Within HSE06, Nb_Hf in the TiN(001)–m-HfO2(010)–TiN(001) capacitor stack with 7.5 surplus O per nm² (3.0 Å from the electrode's outer plane at interface 1, at a site bonded to 7 O, 9.4×10¹³ per cm²) (remark: one site in one model) is found to have a Bader electron transfer from the defect to the electrode of 0.38 and a Bader charge on Nb of 2.90 e.